{"formula": "nickel diselenide", "sg": "Pbca", "xc": "optB86b-vdW", "DOS within ~0.4 eV of E_F [states/eV per atom]": 0.650}
{"formula": "FeCo2B", "sg": "Pnma", "case": "+2.4% (010) biaxial strain, out-of-plane dimension fixed", "xc": "PET-OMat-S (machine-learned potential)", "elastic strain energy [meV per atom]": 15.03, "average in-plane stress (tensile positive) [GPa]": 9.993}
{"formula": "Mo2IrO6", "sg": "P-3m1", "xc": "r2SCAN", "remark": "not the ground state", "DOS within ~0.2 eV of E_F [states/eV per atom]": 0.161, "spin polarisation in the vicinity of the Fermi level [%]": -13.44, "G_H [GPa]": 92.13, "Hill-averaged Young's modulus [GPa]": 250.4, "C11 [GPa]": 427.2, "C12 [GPa]": 265.8}
{"formula": "tetragonal SRO", "sg": "I4/mcm", "xc": "LDA", "magnetization M [μB/atom]": 0.26, "experiment": "SrRuO3 (orthorhombic): saturation moment per atom 0.28 μB (low temperature)"}
{"formula": "LaMn2Si2N", "sg": "Cmmm", "xc": "HSE06", "calculated E_gap [eV]": 0.00}
{"formula": "C24H18N6", "sg": "P-1", "case": "external pressure of 1 GPa", "xc": "HSE06+D3", "maximum first-shell H–neighbour separation r_max [angstrom]": 1.092, "volume change [%]": -7.935}
{"formula": "Ca2BiI", "sg": "P4/mmm", "xc": "LDA", "remark": "doubtful: it includes the strain energy of another functional's geometry", "formation energy [eV per atom]": -1.31}
{"formula": "Li2MgNi3H9", "sg": "P-3m1", "case": "+3% biaxial strain in the (0001) plane", "xc": "vdW-DF-C09", "V/N [Å³/atom]": 7.1}